DFT results

- Pca2_1 HfO₂:Ce (6.25% of cation sites) with the dopants placed in successive adjacent cation planes perpendicular to the polar phase's c axis, cell and ions relaxed to zero stress, Hf₃₀Ce₂O₆₄ cell, single-domain state, 1 along the long axis, 3 along P measured from the fluorite phase: DFT-r2SCAN (remark: not checked against measurements) C11 370 GPa, C22 407 GPa, C33 397 GPa, C23 135 GPa, C13 110 GPa, C12 146 GPa
- zinc blende Al0.83Sc0.17N with Lu on 16.7% of the cation sites, stress-free, one quasi-random Al32Sc8Lu8N48 cell: r2SCAN+rVV10 V/N_cation 23.84 Å3
- NH₂⁻ + CrO₂(NH₂) fragmentation channel in DEA to gaseous CrO₂(NH₂)₂: B2GP-PLYP-D3(BJ)//ωB97X-D3(BJ) (remark: not checked against measurements; the double hybrid and the other functionals disagree; a structure keeps a stray imaginary mode; spin-contaminated) thermodynamic threshold energy at 0 K 4.26 eV
- cation-deficient wurtzite Al₀.₇₅Sc₀.₂₅N with 4.17% of cation sites vacant to compensate Hf on 12.5% of cation sites, zero stress, single Al₂₈Sc₁₂Hf₆N₄₈ SQS, monodomain state: DFT-PBEsol (remark: not checked against measurements) piezoelectric stress constant e33 3.43 C/m2, piezoelectric stress constant e31 -0.71 C/m2, piezoelectric stress constant e15 -0.16 C/m2, piezoelectric stress constant e31,f of a clamped thin film -3.32 C/m2